HSE06 run on trigonal diyttrium carbide (space group P-3m1, #164) (remark: doubtful: it includes the strain energy of another functional's geometry) finished: formation energy = -0.39 eV per atom
LDA run on LiCaBN2 (space group I-4m2) finished: formation energy = -1.19 eV per atom